{"compound": "tetragonal La2Ru3PtGe4", "space_group": "P-4m2, no. 115", "method": "r2SCAN", "number of electrons in occupied 5d states per Pt atom": 8.9, "occupied Pt 5d band centre relative to E_F [eV]": -4.28, "number of electrons in occupied 4s states per Ge atom": 1.3, "occupied Ge 4s band centre relative to E_F [eV]": -9.35, "number of electrons in occupied 4p states per Ge atom": 2.7, "occupied Ge 4p band centre relative to E_F [eV]": -3.59}